DFT results

- amorphous In-Ga-Zn oxide (In:Ga:Zn = 3:1:1), O atom (bonded to 3 In and 1 Zn; 3.52 Å from the defect) at interstitial H (charge -1; as a hydroxyl; nearest metals Zn at 2.4 Å, In at 2.6 Å, Ga at 2.6 Å, In at 2.7 Å and In at 2.9 Å): r²SCAN (remark: such values missed their lab check; a learned potential made the glass; metals trap two of the electrons, and in HSE06 such forms are almost never as stable as charge +1; includes a lasting rearrangement of the glass) NQCC C_Q for ¹⁷O 1.33 MHz, asymmetry parameter of the nuclear quadrupole interaction 0.65
- nitrogen vacancy (V_N) in the vicinity of the Al2O3/GaN(0001) interface, 0.9 Å into the GaN from its (000-1) nitrogen-face interface with Al2O3 (interface 2): HSE (remark: one site in one model; one charge is only metastable; this method missed its lab check) (+1/0) charge transition level above the VBM of GaN 3.84 eV, (0/-1) charge transition level above the VBM of GaN 3.86 eV
- tetragonal SrTiO3 (space group I4/mcm), Os on Ti's site, charge +3, spin 1/2, about C1 symmetry, nucleus: O with 1 Os at 1.82 Å, 1 Ti at 2.22 Å and 2 Sr at 2.77 to 2.82 Å, 1.82 Å from the atom with the most spin: r2SCAN on HSE06 geometries (remark: some of the distortion may be the host's own) ¹⁷O quadrupole coupling constant -1.09 MHz, N↑ − N↓ in the atom's Voronoi cell -0.022 electrons
- rock salt Zn0.67Mg0.33O with Al on 12.5% of the cation sites and compensating vacancies on 6.25% of the cation sites, stress-free, one quasi-random Zn23Mg16Al6O48 cell: r2SCAN+rVV10 average effective coordination number of Zn 5.5, d_mean(Zn), bond length 2.092 Å, average effective coordination number of Mg 5.8, d_mean(Mg), bond length 2.087 Å, average effective coordination number of Al 5.6, d_mean(Al), bond length 1.937 Å
- amorphous indium zinc oxide with an atomic In:Zn ratio of 2:1, O atom (bonded to 2 In and 2 Zn; 3.45 Å from the defect) at an O vacancy (charge 0; the missing O was bonded to 4 In; nearest metals In at 1.4 Å, In at 2.0 Å, In at 2.4 Å, In at 2.8 Å and Zn at 3.7 Å): r²SCAN (remark: such values missed their lab check; a learned potential made the glass; the sign means little, as η is near 1) NQCC C_Q for ¹⁷O -2.13 MHz, asymmetry parameter of the nuclear quadrupole interaction 0.91
- on-surface decomposition of Al(N(CH3)2)2I* to Al(N(CH3)2)2* and I* on Al/Cu-terminated η2-CuAl(001) (b < c < a convention): harmonic transition-state theory on RPBE//rev-vdW-DF2 log10 k_f(200 °C) in s⁻¹ 6.4, log10 k_f(300 °C) in s⁻¹ 7.6, log10 k_f(400 °C) in s⁻¹ 8.4, log10 of the reverse rate constant in s⁻¹ at 300 °C, per site at unit coverages 6.8, common logarithm of the reaction probability per molecule striking the surface from the gas at 300 °C -0.1
- a shorted capacitor of polar (Pca21) Hf0.5Zr0.5O2 (001) between O-ended IrO2(100) electrodes, 8 cation planes thick, ordered alloy, rutile IrO2 strained to fit the film, abrupt single-domain model, polarization counted from cubic fluorite, with 1/2 O removed for each outermost cation at its top interface, polarized away from the top interface: RPBE on r2SCAN+rVV10 geometries (remark: not checked against measurements; the reference film became distorted at an interface) top-interface n-type SBH change from its stoichiometric value -1.09 eV
- α-cristobalite SiO2(101) surface with 4.9 single silanol groups per nm², band of the O-H stretch of OH bonded to Si (one mode per cell) at the reacting site after the step O-SiMe3* + SiCl4 → O-SiCl3* + SiMe3Cl (earlier: SiMe3(NMe2) binds at O-H and loses NMe2 as HNMe2), supercell cross-section 1.6 nm²: HSE06-D3(BJ) (remark: not checked against measurements; the product may have lower forms) I_IR per cell (E ⊥ surface) 48 km/mol
- amorphous gallium zinc oxide with an atomic Ga:Zn ratio of 2:1, Ga atom (bonded to 4 O; 3.65 Å from the defect) at an O vacancy (charge +2; the missing O was bonded to 2 Ga and 1 Zn; nearest metals Ga at 2.3 Å, Zn at 2.3 Å, Ga at 2.4 Å, Ga at 3.1 Å and Ga at 3.4 Å): LAK on r2SCAN geometries (remark: such values missed their lab check; a learned potential made the glass) quadrupole interaction constant C_Q of the ⁷¹Ga nucleus 20.9 MHz
- aqueous-phase H2O2 oxidation of the Ge-Ge bond in a Ge(SiH3)2(OH)-GeH3 cluster representing SiGe, 3 extra explicit waters, c(etchant) = 1 mol/L, oxidation in one step: LC-ωPBE-D3(BJ)/SMD//B3LYP-D4 (remark: this method missed its lab check; ωB97M-V's barriers for Ge and SiGe are far above those from measured etch rates) activation free energy at 25 °C (largest rise from the reactants or any earlier minimum) 169.3 kJ mol⁻¹, log10 of the reaction rate per bond in 1/s from the Eyring equation at 25 °C with 1 M etchant -16.9
- diamond cubic Si (space group Fd-3m), In on Si's site next to Te on Si's site, charge 0, spin 1/2, about C3v symmetry, nucleus: In with 3 Si at 2.50 Å and 1 Te at 2.85 Å, part of the defect, 4.35 Å from the atom with the most spin: DD-PBE0 on HSE06 geometries (remark: the cell is far too small for this state; the isotropic part lacks core polarization) isotropic hyperfine coupling constant a_iso for ¹¹⁵In 36.6 MHz, anisotropic ¹¹⁵In hyperfine interaction constant b (A∥ = a + 2b) 4.18 MHz
- a-Ga-Zn-O (Ga:Zn = 1:5) containing an H_i defect, N = 150 atoms, sample 1: DD-PBE0 + transition-state theory with r2SCAN prefactors (remark: a learned potential made the glass; the activation energy is too high, to judge by measurements) log D_0 (base 10, D_0 in cm²/s) from the Arrhenius relation D = D_0 exp(-E_a/kT), q = +1, 100 to 400 °C -0.5